## Al3P2Sb (P3m1)
AM05 results
theoretical direct band gap: 0.779 eV